lithium manganese phosphide LiMnP (P4/nmm, tetragonal), (001) facet by r²SCAN => IP 3.29 eV
ZrSnSiO$_6$ (Cccm, orthorhombic) by r²SCAN+rVV10 => calculated density 5.49 g/cc, formation energy with respect to competing phases 56 meV atom⁻¹, cohesive energy 6.40 eV/atom
Fe5B12N12Se5 (P-1) by r²SCAN => calculated energy gap 0.12 eV
AlVO$_4$ (aluminium vanadate) (P3$_1$21, trigonal) by r²SCAN+rVV10 => shear modulus 17 GPa, Young modulus 40 GPa
ScIn3O6 (Ia-3) by r²SCAN => cell volume per atom 12.8 Å³/atom
barium magnesium oxide Ba$_2$Mg$_3$O$_5$ (Cmcm, orthorhombic) by r²SCAN => calculated direct band gap 2.18 eV
MgB$_{10}$H$_8$(10$\bar{1}$) surface (C2/c, monoclinic) by r²SCAN => surface formation energy 0.62 J/m²
indium iridium oxide In$_6$IrO$_{12}$ (R$\bar{3}$, rhombohedral), (0001) facet by r²SCAN => surface formation energy 0.79 J/m²
Ru$_2$SO$_6$ (P2$_1$2$_1$2$_1$, orthorhombic) by r²SCAN+rVV10 => heat of formation -1.16 eV/atom
silver aluminum phosphide Ag$_3$AlP$_2$ (I$\bar{4}$2d, tetragonal) by r²SCAN+rVV10 => calculated energy gap 0.25 eV
WSbO$_5$ (C2/c, monoclinic) by r²SCAN+rVV10 => magnetization M 0.00 μ_B/atom
Sc$_3$BSe$_6$ (P$\bar{1}$, triclinic) by r²SCAN+rVV10 => cell volume per atom 22.8 Å³/atom